Calculated properties

Calculations on WFeCo2 in P4/mmm with DFT (r2SCAN) yield a shear modulus of elasticity of 122 GPa, an elastic modulus (E) of 318 GPa, a Poisson's ratio of 0.30, a ρ_calc of 12.8 g/cm3, a bulk modulus −V(∂P/∂V) of 262 GPa and a universal anisotropy of 2.4.
Calculations on HfMnRh2 in #123 with DFT (r2SCAN) yield a shear modulus of elasticity of 82.1 GPa, an elastic modulus (E) of 215 GPa, a Poisson's ratio of 0.31, a ρ_calc of 11.7 g/cm3, a bulk modulus −V(∂P/∂V) of 188 GPa and a universal anisotropy of 0.57.
With r2SCAN+rVV10, we obtain for Y4Te2SeS4 in #12 a shear modulus of elasticity of 30.8 GPa, an elastic modulus (E) of 78.8 GPa, a Poisson's ratio of 0.28, a ρ_calc of 4.66 g/cm3, a bulk modulus −V(∂P/∂V) of 59.5 GPa and a universal anisotropy of 0.26.
Calculations on NbPd in P4/mmm with DFT (r2SCAN) yield a shear modulus of elasticity of 72.1 GPa, an elastic modulus (E) of 194 GPa, a Poisson's ratio of 0.34, a ρ_calc of 10.3 g/cm3, a bulk modulus −V(∂P/∂V) of 205 GPa and a universal anisotropy of 4.0.
With DFT (r2SCAN), we obtain for Ti4Fe2As3 in #38 a shear modulus of elasticity of 85.7 GPa, an elastic modulus (E) of 216 GPa, a Poisson's ratio of 0.26, a ρ_calc of 6.65 g/cm3, a bulk modulus −V(∂P/∂V) of 148 GPa and a universal anisotropy of 0.18.
Calculations on Sr3Sc2O5Br2 in I4/mmm with r2SCAN+rVV10 yield a shear modulus of elasticity of 43.2 GPa, an elastic modulus (E) of 106 GPa, a Poisson's ratio of 0.23, a ρ_calc of 4.71 g/cm3, a bulk modulus −V(∂P/∂V) of 53.1 GPa and a universal anisotropy of 1.4.
With DFT (r2SCAN), we obtain for Sr2Pd3PtSi4 in #115 a shear modulus of elasticity of 43.3 GPa, an elastic modulus (E) of 114 GPa, a Poisson's ratio of 0.32, a ρ_calc of 7.20 g/cm3, a bulk modulus −V(∂P/∂V) of 103 GPa and a universal anisotropy of 0.84.
Calculations on La2Cu4GaSi3 in #115 with DFT (r2SCAN) yield a shear modulus of elasticity of 63.9 GPa, an elastic modulus (E) of 160 GPa, a Poisson's ratio of 0.25, a ρ_calc of 6.59 g/cm3, a bulk modulus −V(∂P/∂V) of 108 GPa and a universal anisotropy of 0.50.